DFT results

[HSE06] monoclinic In2Au3Pd4 (C2/m, #12), (0 0 1) face, 8.3 Å film (remark: doubtful): density of states within about 0.2 eV of the Fermi level = 0.274 states/eV per atom
[vdW-DF] tetragonal PtIr (P4/nmm, #129): density of states within about 0.2 eV of the Fermi level = 1.130 states/eV per atom, mean Fermi velocity = 4.416 10⁵ m/s
[r²SCAN+SOC] tetragonal W2NbGe2Si4 (I4mm, #107), (1 1 0) face, 9.2 Å film: density of states within about 0.2 eV of the Fermi level = 0.520 states/eV per atom
[PBEsol] orthorhombic V2TiSi6 (C222, #21), (0 0 1) face, 19.1 Å film: density of states within about 0.2 eV of the Fermi level = 0.571 states/eV per atom